{"formula": "Li-Ta co-doped wurtzite AlN with 12.5% Li and 12.5% Ta on the cation sites", "case": "stress-free, one quasi-random Al36Li6Ta6N48 cell, uniform polarization reversal through the layered hexagonal structure", "xc": "LDA", "remark": "the same calculation in r2SCAN+rVV10 missed its lab check; real films switch at far lower fields", "intrinsic coercive field from the path's steepest slope (forward) [MV/cm]": 12.5, "intrinsic coercive field from the path's steepest slope (backward) [MV/cm]": 17.4}
{"formula": "Zn-Zr co-doped wurtzite GaN with 16.7% Zn and 16.7% Zr on the cation sites", "case": "(0001) film at -2% biaxial strain, one quasi-random Ga32Zn8Zr8N48 cell, uniform polarization reversal through the layered hexagonal structure", "xc": "r2SCAN", "remark": "the same calculation in r2SCAN+rVV10 missed its lab check; real films switch at far lower fields", "intrinsic coercive field from the path's steepest slope (forward) [MV/cm]": 36.8, "intrinsic coercive field from the path's steepest slope (backward) [MV/cm]": 36.6}